[strained cells' levels (r2SCAN, without spin-orbit coupling)] NbCoGe (F-43m), temperature: 300, bands: hse06, carriers: holes, doping: 19: hole deformation potential Ξh = 1.4 eV
[strained cells' levels (r2SCAN, without spin-orbit coupling)] BaCuScS₃ (#63): hole deformation potential Ξh = 2.0 eV
[strained cells' levels (r2SCAN, without spin-orbit coupling)] BaCuScTe₃ (#63), temperature: 600, bands: hse06, carriers: holes, doping: 19: hole deformation potential Ξh = 1.9 eV
[strained cells' levels (r2SCAN, without spin-orbit coupling)] BiSiTe₃ (#148), temperature: 900, bands: hse06, carriers: holes, doping: 19: hole deformation potential Ξh = 3.1 eV
[strained cells' levels (r2SCAN, without spin-orbit coupling)] Bi₂TeS₂ (#160), temperature: 900, bands: hse06, carriers: holes, doping: 19: hole deformation potential Ξh = 3.5 eV
[strained cells' levels (r2SCAN, without spin-orbit coupling)] NaBiTeSe (#216): hole deformation potential Ξh = 0.8 eV
[strained cells' levels (r2SCAN, without spin-orbit coupling)] Ca2Ni3O8 (C2/m), temperature: 600, bands: hse06, carriers: holes, doping: 19: hole deformation potential Ξh = 1.2 eV
[strained cells' levels (r2SCAN, without spin-orbit coupling)] BaTaNbSe₄ (#57), temperature: 600, bands: hse06, carriers: holes, doping: 19: hole deformation potential Ξh = 2.4 eV
[strained cells' levels (r2SCAN, without spin-orbit coupling)] CdSb₂ (#98), temperature: 300, bands: hse06, carriers: holes, doping: 19: hole deformation potential Ξh = 1.0 eV
[strained cells' levels (r2SCAN, without spin-orbit coupling)] Sc₃Cu₃Sb₄ (#220), temperature: 300, bands: hse06, carriers: holes, doping: 19: hole deformation potential Ξh = 1.2 eV
[strained cells' levels (r2SCAN, without spin-orbit coupling)] CuSbTe₂ (#156), temperature: 300, bands: hse06, carriers: holes, doping: 19: hole deformation potential Ξh = 2.7 eV
[strained cells' levels (r2SCAN, without spin-orbit coupling)] full-Heusler Ru₂TiSi: hole deformation potential Ξh = 1.9 eV
[strained cells' levels (r2SCAN, without spin-orbit coupling)] Bi₂GaAsTe₆ (#146), temperature: 900, bands: hse06, carriers: holes, doping: 19: hole deformation potential Ξh = 2.8 eV
[strained cells' levels (r2SCAN, without spin-orbit coupling)] stannite Ag₂ZnSnS₄: hole deformation potential Ξh = 2.9 eV
[strained cells' levels (r2SCAN, without spin-orbit coupling)] Cs4TiSiAs4 (I222), temperature: 900, bands: hse06, carriers: holes, doping: 19: hole deformation potential Ξh = 0.9 eV
[strained cells' levels (r2SCAN, without spin-orbit coupling)] MgCdSe₄ (#148), temperature: 600, bands: hse06, carriers: holes, doping: 19: hole deformation potential Ξh = 1.0 eV
[strained cells' levels (r2SCAN, without spin-orbit coupling)] rhombohedral Bi2Te3 (R-3m), temperature: 600, bands: hse06, carriers: holes, doping: 19: hole deformation potential Ξh = 4.2 eV
[strained cells' levels (r2SCAN, without spin-orbit coupling)] AgInTe₂ (#33), temperature: 900, bands: hse06, carriers: holes, doping: 19: hole deformation potential Ξh = 2.8 eV
[strained cells' levels (r2SCAN, without spin-orbit coupling)] InO (I4/mmm): hole deformation potential Ξh = 3.3 eV
[strained cells' levels (r2SCAN, without spin-orbit coupling)] ZnSiSb₂ (#122), temperature: 600, bands: hse06, carriers: holes, doping: 19: hole deformation potential Ξh = 2.1 eV
[strained cells' levels (r2SCAN, without spin-orbit coupling)] Cd₄AsP₃ (#4), temperature: 600, bands: hse06, carriers: holes, doping: 19: hole deformation potential Ξh = 1.2 eV
[strained cells' levels (r2SCAN, without spin-orbit coupling)] Sn₂GeTe₃ (#36), temperature: 600, bands: hse06, carriers: holes, doping: 19: hole deformation potential Ξh = 4.2 eV
[strained cells' levels (r2SCAN, without spin-orbit coupling)] Ca₇Si₂Bi₂ (#166), temperature: 900, bands: hse06, carriers: holes, doping: 19: hole deformation potential Ξh = 2.6 eV
[strained cells' levels (r2SCAN, without spin-orbit coupling)] BaSrHgSn (#129), temperature: 300, bands: hse06, carriers: holes, doping: 19: hole deformation potential Ξh = 1.5 eV
[strained cells' levels (r2SCAN, without spin-orbit coupling)] BaSrMgP₂ (#36): hole deformation potential Ξh = 2.9 eV
[strained cells' levels (r2SCAN, without spin-orbit coupling)] Ag₂Ga₂TeS₃ (#5): hole deformation potential Ξh = 2.2 eV
[strained cells' levels (r2SCAN, without spin-orbit coupling)] Cd₂NiO₄ (#91), temperature: 600, bands: hse06, carriers: holes, doping: 19: hole deformation potential Ξh = 1.2 eV
[strained cells' levels (r2SCAN, without spin-orbit coupling)] Sn₃As₄ (#215), temperature: 900, bands: hse06, carriers: holes, doping: 19: hole deformation potential Ξh = 1.3 eV
[strained cells' levels (r2SCAN, without spin-orbit coupling)] CaPb₄Se₅ (#87), temperature: 600, bands: hse06, carriers: holes, doping: 19: hole deformation potential Ξh = 2.1 eV
[strained cells' levels (r2SCAN, without spin-orbit coupling)] half-Heusler ZrCoBi, temperature: 900, bands: hse06, carriers: holes, doping: 19: hole deformation potential Ξh = 1.4 eV
[strained cells' levels (r2SCAN, without spin-orbit coupling)] InS (#61), temperature: 600, bands: hse06, carriers: holes, doping: 19: hole deformation potential Ξh = 1.5 eV
[strained cells' levels (r2SCAN, without spin-orbit coupling)] cubic BaSnO3 (Pm-3m): hole deformation potential Ξh = 2.4 eV